Sc4GaN5 (Immm) by PBEsol → transverse speed of sound in a polycrystal 5.418 km/s, elastic Debye temperature 806.9 K
AuHf (#123) by r2SCAN → density 16.32 g/cm³, mean distance to the nearest neighbour 2.954 Å, lattice constant a 3.116 Å, lattice constant c 3.936 Å, mean distance from the Hf site to its 12 nearest neighbours 3.008 Å